| Crystal | Symmetry | Case | Theory | Result | observed |
|---|---|---|---|---|---|
| gold(I) bromide | Fddd, orthorhombic | under +2% of biaxial strain in the (110) plane | HSE06+D3(BJ) | theoretical largest energy gap near the Fermi level 3.128 eV; theoretical energy separation between the highest filled and lowest empty states 3.128 eV | - |
| PbSSeSn | - | neutral antisite sulfur on the selenium sublattice in a sheet, 36-atom cell | PBE | theoretical largest energy gap near the Fermi level 1.298 eV; theoretical energy separation between the highest filled and lowest empty states 1.298 eV | - |
| ordered ScIn0.5Ga0.5O3 | P-3m1, trigonal | neutral antisite gallium on the scandium sublattice, 30-atom cell | PBE0 | theoretical largest energy gap near the Fermi level 4.462 eV; theoretical energy separation between the highest filled and lowest empty states 4.462 eV | - |
| ordered Ge1.5Si1.5N4 | Pm, monoclinic | neutral germanium-site vacancy (site 3 of 3), 28-atom cell | HSE06 | theoretical largest energy gap near the Fermi level 1.838 eV; theoretical energy separation between the highest filled and lowest empty states 1.032 eV; net spin magnetisation per cell 4 μ_B; largest on-site spin moment 0.620 μ_B | - |
| gahnite (zinc aluminate) | - | neutral oxygen-site vacancy, 28-atom cell | LDA | theoretical largest energy gap near the Fermi level 2.274 eV; theoretical energy separation between the highest filled and lowest empty states 2.274 eV | - |
| Bi2SeTe2 | - | neutral antisite bismuth on the tellurium sublattice in a sheet, under -1% of biaxial strain in its plane, 35-atom cell | HSE06 | theoretical largest energy gap near the Fermi level 1.037 eV; theoretical energy separation between the highest filled and lowest empty states 0.274 eV | - |
| O6PbSrTi2 | Pmm2, orthorhombic | neutral oxygen-site vacancy (site 1 of 4), 30-atom cell | SCAN | theoretical largest energy gap near the Fermi level 2.577 eV; theoretical energy separation between the highest filled and lowest empty states 0.116 eV | Pb0.5Sr0.5TiO3 (alloy): optical gap = 3.55 eV (film) |
| corundum-type gallium(III) oxide | - | neutral lithium interstitial, 40-atom cell | r2SCAN | theoretical largest energy gap near the Fermi level 3.541 eV; theoretical energy separation between the highest filled and lowest empty states 0.000 eV | undoped Ga2O3 (α, corundum, R-3c): band gap = 5.1 eV |